DFT results

crystal  symmetry  case  method  remark  result
OsGa3  P42/mnm  -  r²SCAN  -  calculated electronic band gap 0.89 eV
ScPt2Zn3  P6/mmm  +0.5% biaxial strain in the (0001) plane  HSE  -  minimum optical phonon frequency ω_min at the Γ point (imaginary modes negative) 43.25 1/cm
Ca3CdO4  Pmmm  under biaxial strain of -1.5% in the (001) plane  r2SCAN+D3(BJ)-ATM  -  elastic strain energy 4.897 meV/atom; direction-averaged in-plane stress σip (positive for tension) -3.960 GPa
Cd4Hg3S6Se  R3m  at 4 GPa  Stillinger-Weber (force field)  without LO-TO splitting  maximum zone-center phonon frequency (no LO-TO splitting) 396 1/cm
In3Al2P3As2  R3m  -  GGA-PBEsol  doubtful  ⟨ε∞⟩ 10.86; Tr(κL)/3 at 300 K 16.96 W/mK; 300 K lattice thermal conductivity (LTC) transverse to the c axis 20.62 W/mK; lattice thermal conductivity parallel to c (300 K) 9.655 W/mK; mean κ_lat of the monoisotopic crystal at T = 300 K 17.00 W/mK; polarization-averaged long-wavelength refractive index 3.295
Al5AsSb4  Imm2  at 0.5 GPa  vdW-DF2  -  volume per atom 30.8 Å3/atom
V5Pt  C2/m  -  r²SCAN  -  average V-site bond length (first coordination sphere) 2.742 Å
ScIn5N6  P-4m2  -  PET-OMat-S (machine-learned potential)  -  Hill-averaged shear modulus GH 52.21 GPa; VRH-averaged elastic modulus E 137.1 GPa; elastic modulus C11 211.2 GPa; elastic modulus C12 55.93 GPa; elastic modulus C13 101.0 GPa; elastic modulus C33 162.8 GPa
titanium digermanide  I4/mmm  -  r²SCAN  without LO-TO splitting  maximum zone-center phonon frequency (no LO-TO splitting) 199 1/cm
YHfIrZn  F-43m  -  HSE  without LO-TO splitting  maximum zone-center phonon frequency (no LO-TO splitting) 197 1/cm
La2ZnSi  Pmc21  -  r²SCAN  -  ρ_calc 5.782 g cm⁻³; average nearest-neighbor distance 2.873 Å; lattice parameter along the a axis 4.191 Å; lattice constant b 5.997 Å; lattice constant c 8.484 Å; Zn-site bond length averaged over the 2 nearest neighbours 2.562 Å
SnSi5C6  C222  -  GGA-PBEsol  -  compression modulus 204 GPa
Mg3Hf4Zr2  P-1  at 3 GPa  HISS  -  DOS within ~0.2 eV of EF 0.370 states/eV per atom
BaLa2Ni  R3m  -  BEEF-vdW  -  enthalpy of formation -0.11 eV per atom
Zn2Hg4TeSe5  Cm  -  r²SCAN  -  average distance from Zn to its 4 nearest neighbors 2.504 Å
germanium diselenide  P63mc  under biaxial strain of -4.5% in the (0001) plane  rVV10  -  volume per atom 22.8 Å3/atom